## rhombohedral AlVO3 (R-3, #148)
r2SCAN results
density: 4.51 g/cm³
decomposition energy (negative if stable): 33 meV per atom
cohesive energy (E_coh): 6.31 eV/atom

## Mn2TiSe4 (Cm)
r2SCAN results
elongation of the Wulff polyhedron: 1.15
equilibrium crystal shape (ECS) flatness: 1.322
dominant facet family's share of the equilibrium crystal shape (ECS) area: 42 %
Wulff-averaged surface energy: 0.35 J m-2
ΔEf (5 nm particle): -0.981 eV/atom
degree of sphericity of the equilibrium crystal habit: 0.84

## orthorhombic ε-Ga2O3
r2SCAN results
E_f: -2.1 eV/atom
expt.: Ga2O3 (β, monoclinic, C2/m): formation enthalpy = -1089.1 kJ/mol

## tetragonal Nb2Si (I4/mcm, #140)
r²SCAN, with faces that a learned potential relaxed and DFT didn't results
E_form of a 5 nm particle from MLFF-relaxed slabs not re-relaxed in DFT: -0.272 eV/atom

## Ti5Ge2Si2 (Cmce), (100) surface
r2SCAN results
surface energy: 1.4 J m-2

## monoclinic La3Ge2Si2 (C2/m, #12)
r2SCAN results
modulus of elasticity in shear: 44 GPa
elastic modulus: 109 GPa

## tetragonal PbY2O2 (I4/mmm, #139)
r²SCAN+rVV10 results
modulus of elasticity in shear: 36 GPa
elastic modulus: 91 GPa

## hexagonal ThAl3 (P63/mmc, #194), (0001) face
PBEsol results
E_vac − EF: 3.9 eV

## PbPd3P16F48 (I-4m2)
HSE06 results
theoretical minimum direct energy gap: 2.13 eV

## orthorhombic Ba2CaPt3O6 (Fmmm, #69)
r2SCAN results
net spin moment: 0.0 μ_B/atom

## rhombohedral Sr12CaAu7 (R-3, #148), (3-1-21) face
r2SCAN results
surface energy: 0.5 J m-2

## hexagonal Mg2Mn3O8 (P63mc, #186), (10-10) face
r²SCAN+U results
OH adsorption energy: 0.80 eV

## MgIn2S4 (Fd-3m), neutral In vacancy
r2SCAN results
net moment change per monovacancy (ΔM_vac): 1 Bohr magnetons

## monoclinic HgSn2As2 (C2/m, #12), without spin polarization
r²SCAN+rVV10 results
theoretical VBM–CBM gap: 0.0 eV

## orthorhombic SrLaCu4 (Pmmm, #47)
r2SCAN results
mean atomic volume: 21 Å³ per atom

## trigonal ordered CdSe0.5S0.5 (P3m1, #156), neutral vacant cadmium site, cadmium-rich environment
r²SCAN+rVV10 results
formation enthalpy: 3.8 eV

## hexagonal Ca5Al5Sn (P-6m2, #187)
r2SCAN results
E_f: -0.4 eV/atom

## orthorhombic TbMn4Si2 (Cmmm, #65)
r2SCAN results
mean atomic volume: 16 Å³ per atom

## monoclinic LaAuZnP2 (Cm, #8)
r2SCAN results
mean atomic volume: 21 Å³ per atom

## rhombohedral ZnAlSbTe (R3m, #160)
DD-RSH-CAM with spin-orbit coupling results
theoretical bandgap difference (lowest direct − fundamental, DD-RSH-CAM): 0.05 eV

## CuMn31N32 (I4/mmm)
r2SCAN results
net spin moment: 0.1 μ_B/atom

## Ti6C3O2 (C2/m), (001) surface
RPA, on RPBE's structures results
CO adsorption energy (RPA): -1.22 eV

## tetragonal MgZnGe2P4 (I-4, #82), (103) face
r2SCAN results
remark: may be polar
surface energy: 0.9 J m-2

## Cu3VO6 (Cmc21)
r²SCAN+U+rVV10 results
largest local moment: 0.70 Bohr magnetons
saturation magnetic polarisation Js: 0.00 T
lowest energy among non-FM spin configurations, referenced to FM: -2 meV per magnetic atom

## orthorhombic YNiO3, neutral vacant oxygen site, oxygen-rich environment
r2SCAN results
formation enthalpy: 2.9 eV

## CuAu-type In0.5Ga0.5As
r2SCAN results
ε_elec from r2SCAN: 13.01

## orthorhombic Sc3In5 (Cmmm, #65)
r2SCAN results
modulus of elasticity in shear: 38 GPa
elastic modulus: 95 GPa

## rhombohedral Nb4Re (R-3m, #166), (11-23) face
r2SCAN results
surface energy: 2.9 J m-2

## monoclinic SnTe5 (P2/m, #10), (111) face
r²SCAN+rVV10 results
surface energy: 0.4 J m-2

## half-Heusler HfCoSb (F-43m), (110) surface, no spin
r2SCAN results
surface energy: 1.9 J m-2

## HfTeSe4 (P2/m)
optB86b-vdW results
mean atomic volume: 27 Å³ per atom

## rhombohedral ZnMnO3 (R-3, #148), (0001) face
r²SCAN+U+rVV10 results
electron affinity at the semilocal level: 4.35 eV
VBM depth below vacuum (semi-local functional): 6.43 eV